Calculations on Sr₂NiWS₆ (space group Fm-3m) with PET-OMat-S (machine-learned potential) yield a volume of 20.9 A^3/atom.
Calculations on Ga₂S₂Te (space group I4₁md) (+1.6% biaxial strain parallel to (001)) with DFT (PBEsol) yield a volume of 25.7 A^3/atom.
With PET-MAD-S 1.6 (machine-learned potential), we obtain for TiVC₂ (space group R-3m) a volume of 9.6 A^3/atom.
Calculations on beta-Ge₃N₄ (-1% biaxial strain parallel to (0001)) with DFT (PBE) yield a volume of 12.5 A^3/atom.